{"compound": "Mg2AgAuS4", "space_group": "Cmmm", "method": "MACE-MPA-0 (machine-learned potential)", "G_Hill [GPa]": 20.59, "Hill Young's modulus E_H [GPa]": 55.31, "ν (Hill average)": 0.343, "longitudinal wave velocity of the polycrystalline aggregate [km s⁻¹]": 4.245, "S-wave velocity of the polycrystalline material [km s⁻¹]": 2.074, "Debye characteristic temperature from elastic data [K]": 251.9}
{"compound": "Cs2TeBr6", "space_group": "Fm-3m", "system": "on the lattice of Cs2TeI6", "method": "CHGNet 0.3.0 (machine-learned potential)", "G_Hill [GPa]": 1.50, "Hill Young's modulus E_H [GPa]": 4.17, "elastic constant C11 [GPa]": 8.30, "elastic constant C12 [GPa]": 5.61, "elastic constant C44 [GPa]": 1.61, "ν (Hill average)": 0.393}